Calculated properties

Compound & System & Theory & Length of the new aluminum–nitrogen bond in the reaction product [Å] \\
\hline
β-Si₃N₄(0001) with respective NH₂ and NH surface densities of 6.0 and 6.0 nm⁻² & reaction B-N-H* + AlCl3 → B-N-AlCl2* + HCl (next cycle's ligand exchange; following N-H* + BCl3 → N-BCl2* + HCl and then N-BCl2* + NH3 → N-BCl(NH2)* + HCl and then N-BCl(NH2)* + NH3 → N-B(NH2)2* + HCl; the grafted B is bonded to one NH of the surface), simulation cell of area 1.50 nm² & r2SCAN+rVV10 & 1.79 \\